| compound | space group | case | method | result | observed |
|---|---|---|---|---|---|
| orthorhombic Al2 Br1 Cl1 Se2 | Pmm2, orthorhombic | - | PBEsol+D3(BJ) | Hill-averaged shear modulus G<sub>H</sub> 29.24 GPa; polycrystalline Young's modulus (Hill) 70.09 GPa; Hill-averaged Poisson ratio 0.198 | - |
| trigonal Cd1 Cl2 | P-3m1, trigonal | - | PBE0@PBE | calculated E<sub>g</sub> 5.59 eV | Cd1 Cl2 (phase not stated): band gap 6.7 eV (35 K, approximate, onset of interband transition above exciton peak, reflectance) |
| tetragonal In3 P2 Sb1 | I-4m2, tetragonal | ε<sub>biax</sub> = -1% in the (110) plane | LDA+SOC | energy relative to the unstrained structure 1.364 meV/atom; avg. in-plane stress (+ = tension) -0.800 GPa | - |
| trigonal Lu1 O3 Y1 | P3m1, trigonal | ε<sub>biax</sub> = +1% in the (11-20) plane | PET-MAD-S 1.6 (machine-learned potential) | energy relative to the unstrained structure 1.642 meV/atom; avg. in-plane stress (+ = tension) 1.987 GPa | - |
| tetragonal Ca1 Mn1 Zn1 | P4/nmm, tetragonal | - | PET-OMat-S (machine-learned potential) | lowest zone-center optical phonon frequency (negative if imaginary) 96.59 cm⁻¹ | - |
| rhombohedral As1 K1 O2 | R-3m, rhombohedral | - | SevenNet-0 (machine-learned potential) | formation enthalpy -1.05 eV per atom | - |
| HfCo6Ge6 | P6/mmm | -2.4% uniaxial strain along [1-100] | SevenNet-l3i5 (machine-learned potential) | mean atomic volume 13.1 Å^3/atom | - |
| Sn3SSeTe | I4mm | - | GGA-PBEsol | mass density 6.036 g cm⁻³; average nearest-neighbour interatomic distance 2.837 angstrom; length of lattice vector a 4.252 angstrom; lattice parameter c 18.10 angstrom; mean first-shell distance at the Sn site 2.986 angstrom | - |